Simulation summary

Q: What does DFT-PBEsol give for GeNi8Si7 (R3, rhombohedral)?
A: The heat of formation is -0.5 eV/atom.

Task: estimate the HSE06+D3(BJ) result for a two-dimensional crystal of Te6VZr2 (C2/m, monoclinic) (1 layer) (remark: doubtful: it includes the strain energy of another functional's geometry).
Answer: heat of formation -0.6 eV/atom

Q: What does vdW-DF3-opt1 give for As3PTe6 (Cm, monoclinic)?
A: The heat of formation is 0.0 eV/atom.

Task: estimate the rev-vdW-DF2 result for OPoSr2 (P4/nmm, tetragonal) (remark: doubtful: it includes the strain energy of another functional's geometry).
Answer: heat of formation -2.3 eV/atom

Task: estimate the r²SCAN+rVV10 result for BiSbAs2Se2 (C2/m) (remark: doubtful: it includes the strain energy of another functional's geometry).
Answer: heat of formation -0.1 eV/atom

Task: estimate the PET-OMat-S (machine-learned potential) result for Pd3Au3Ag3In4Sn2 (R3).
Answer: heat of formation -0.2 eV/atom

Q: What does WC give for Al3Ni2V (P4/mmm, tetragonal) (remark: doubtful: it includes the strain energy of another functional's geometry)?
A: The heat of formation is -0.5 eV/atom.

Task: estimate the DFT (r2SCAN) result for CoFe2Hf6N6 (Fmmm, orthorhombic).
Answer: heat of formation -1.6 eV/atom

Q: What does MACE-MPA-0 (machine-learned potential) give for Fe2MnPt (I4/mmm, tetragonal) (remark: not the ground state; doubtful: it relaxed to a cell whose proportions differ from the given one's by over 8%)?
A: The heat of formation is -0.1 eV/atom.

Task: estimate the WC result for Cs2F5Zn (P4/mmm, tetragonal) (remark: doubtful: it includes the strain energy of another functional's geometry).
Answer: heat of formation -2.3 eV/atom

Task: estimate the mBEEF result for Nb6PdPt3Ta6 (R3, rhombohedral) (remark: doubtful: it includes the strain energy of another functional's geometry).
Answer: heat of formation -0.4 eV/atom

Q: What does PET-MAD-S 1.6 (machine-learned potential) give for Os4S3Sb4Te (P1, triclinic)?
A: The heat of formation is -0.3 eV/atom.